First-principles data

Formula & Symmetry & System & Theory & Remark & Result \\
\hline
MgZn2CoF8 & P-1 & - & DFT (r2SCAN) & - & ΔEf -2.83 eV atom⁻¹ \\
CuTa4Te4Se4 & I-4m2 & - & hybrid DFT (HSE06) & - & mean density of states in a window of roughly ±0.4 eV centred on EF 0.539 states/eV per atom \\
CaBa2S3 & P-3m1 & Cs_{Ba}, site fraction 1/8 & hybrid DFT (HSE06) & doubtful: it includes the strain energy of another functional's geometry & ΔE_sub 4.69 eV \\
SnHgAg2Te4 & Fmm2 & - & HSE12 & - & computed band gap 0.52 eV \\
CuSc3Mg2(1 1 0) surface & P4/mmm & 6.9 Å slab & DFT (r2SCAN) & - & work function φ 3.38 eV \\
SnPb7S8 & P4/mmm & - & DFT (r2SCAN) & - & a 5.957 Å; cell parameter along the c axis 11.91 Å \\
BaMg2O3 & Immm & - & hybrid DFT (HSE06) & - & ΔEf -2.67 eV atom⁻¹ \\
Ag2ZnSiTe4 & I-4 & - & PET-OMat-S (machine-learned potential) & - & compression modulus 41 GPa \\
CuBaAs & I41md & - & HISS & - & computed widest band gap in the vicinity of the Fermi level 0.993 eV; computed E_gap (HOMO-LUMO) 0.993 eV \\
TiV2Mn & Immm & (100) surface, 4.4 Å film & DFT (PBEsol) & doubtful & E_surf 2.82 J/m2 \\
NiCo(11-20) surface & P-6m2 & 3.7 Å slab & PBEsol+DMFT & - & computed band gap 0.00 eV \\
Rh6MgSiAs3 & P-6m2 & - & DFT (r2SCAN) & - & ΔEf -0.68 eV atom⁻¹ \\
ZnHg3Se2Te2(11-20) surface & R3m & 4.4 Å slab & AM05 & - & computed band gap 1.81 eV \\
AuYSrSe3 & - & thin (010)-oriented layer, thickness ≈ 8 Å, indices referred to the ordered cell, Te substituted for the outermost Se & HISS+SOC & - & computed direct gap Eg,dir 1.990 eV \\
RhSrAs & P213 & - & MACE-MPA-0 (machine-learned potential) & - & lowest ω_opt(Γ) (< 0 if imaginary) 41.54 cm^-1 \\
BiIrO4(0 0 1) surface & P21/c & 11.0 Å slab & hybrid DFT (HSE06) & - & work function φ 5.61 eV \\